Ag₂Ba in Cmmm | PBEsol+D3 | D(E) averaged from about 0.4 eV below to about 0.4 eV above E_F 0.441 states/eV per atom